Calculated properties

At the r²SCAN+rVV10 shifted to the HSE06 gap level, In2Ca3As4 in Pnnm shows a calculated absorption threshold measured from the band-gap energy of 0.18 eV, a photon energy at which the direct absorption coefficient reaches 10 μm⁻¹ of 2.41 eV, a direct absorption coefficient at 589 nm of 5.1 per μm and a theoretical maximum power conversion efficiency of a 0.5 μm thick solar cell from direct absorption of 25.0 %.